Calculated properties

With DFT (r2SCAN), we obtain for V<sub>3</sub>O<sub>4</sub> [#43] a V/N of 10.1 Å^3/atom.
With HSE06+D3, we obtain for Ti<sub>2</sub>OSe<sub>2</sub> [#176] a V/N of 17.2 Å^3/atom.
With r²SCAN+rVV10, we obtain for Fe5AsN4 [P-3m1] a V/N of 11.8 Å^3/atom.
Calculations on Mn7SiO16 [Immm] with r²SCAN+U yield an energy lowering from the most stable collinear to a spiral spin structure of 1.7 meV per magnetic atom, a spin-spiral twist rate q of 230 ° per nm and a modulation period of the spiral spin structure of 16 Å.
With DFT (r2SCAN), we obtain for NiInGe [#216] a V/N of 17.4 Å^3/atom.
Calculations on CsFeO<sub>2</sub> [#9] with r²SCAN+U yield a magnetic moment per atom of 0.00 μB/atom.
With hybrid DFT (HSE06), we obtain for SrMgH<sub>4</sub> [#36] a calculated smallest valence-to-conduction band separation at the same k-point of 4.25 eV.
Calculations on Ca4Ga5As [Pmc21] (no spin) with DFT (r2SCAN) yield a volumetric mass density of 4.29 g/cc, an E<sub>coh</sub> of 3.32 eV per atom and a DOS at E<sub>F</sub> of 0.083 per eV per atom.
With hybrid DFT (HSE06), we obtain for KBi2ScTiOs2O12 [P1] a magnetic moment per atom of 0.00 μB/atom.
With r²SCAN+rVV10, we obtain for CuFe<sub>2</sub>GeC<sub>2</sub>O<sub>4</sub>F<sub>12</sub> [#53] an E(trial's own order) − E(lowest order found, collinear or not) of 8.8 meV per magnetic atom, a noncollinear stabilization energy with the crystal structure held fixed of 9.7 meV per magnetic atom, an energy gain of noncollinear order over the lowest collinear state of 8.8 meV per magnetic atom, a noncoplanar energy gain ΔE vs. the lowest collinear or coplanar spin arrangement of 0.0 meV per magnetic atom and an energy of the FM state above the lowest magnetic order (collinear or noncollinear) of 87 meV per magnetic atom.
Calculations on the Cs<sub>3</sub>SbTe<sub>4</sub> (110) surface [#217] with r²SCAN+rVV10 yield a surface energy σ of 0.24 J/m².
With DFT (r2SCAN), we obtain for CaAlSi<sub>4</sub>N<sub>7</sub> [#186] a volumetric mass density of 3.48 g/cc, an energy above the convex hull of competing phases of 55 meV per atom and an E<sub>coh</sub> of 5.81 eV per atom.